Simulation summary

1. MgB2O4 (magnesium metaborate) (C2/c), compare: mixture: BEEF-vdW formation energy in BEEF-vdW -2.501 eV per atom, spread of the formation energy over BEEF-vdW's ensemble 0.247 eV per atom, spread of the energy above the mixture of its competing phases 29 meV per atom, share of the ensemble in which it lies below the mixture of its competing phases 1 %
2. CoNi (P-6m2): r2SCAN volume 10.6 Å³/atom
3. InMoN2 (P-3m1): r2SCAN+rVV10 net magnetic moment 0.00 μB/atom
4. NiO6RhSr2 (Fm-3m): r2SCAN+U largest atomic moment 1.70 μB, magnetisation 0.00 T, lead of parallel spins over the best other order -3 meV per magnetic atom
5. Ca3InP4Ru (P21212): r2SCAN formation energy -0.92 eV/atom
6. MgTe (magnesium telluride) (P63/mmc): r2SCAN+rVV10 shear modulus 30 GPa, Young's modulus 75 GPa
7. Cu4Nb3O12Os (R-3): r2SCAN+U bulk modulus 225 GPa
8. Ge4La3Rh2 (C2/m), (31-1) slab: r2SCAN surface energy 1.01 J/m2
9. MnNNb (P4/nmm): r2SCAN net magnetic moment 0.00 μB/atom
10. Al54Nb13W14O81 (P321): r2SCAN density 6.73 g/cm³, energy above competing phases 43 meV/atom, cohesive energy 6.55 eV/atom, states at Fermi level 0.10 per eV per atom
11. O′-phosphorus(V) oxide: HSE06 calculated least direct gap 7.25 eV
12. VWO4 (Cmmm): r2SCAN+U shear modulus 92 GPa, Young's modulus 245 GPa
13. Al2HfSiTa2Zr2 (Cmcm), (210) slab: r2SCAN surface energy 2.39 J/m2
14. MnO3Sc (R3m): r2SCAN shear modulus 62 GPa, Young's modulus 168 GPa
15. Li6MnO4 (Pnma): r2SCAN+U net magnetic moment 0.00 μB/atom
16. Sr3VO5 (I-42d): r2SCAN+U (remark: the magnetic order is undecided) net magnetic moment 0.11 μB/atom